First-principles data

Task: estimate the r²SCAN result for a (010)-oriented film of Pt$_5$Ni (thickness of about 12 Å, with substitution of the outermost Pt by Ir).
Answer: electronic DOS in a window of about ±0.2 eV centered on the Fermi energy 1.426 states/eV per atom